{"compound": "Ni6PbSn", "space_group": "Cmmm", "method": "PET-OMat-S (machine-learned potential)", "ΔHf [eV per atom]": 0.01}
{"compound": "GaAlNSb", "space_group": "Pmc21", "method": "DFT-HSE06", "ΔHf [eV per atom]": -0.26}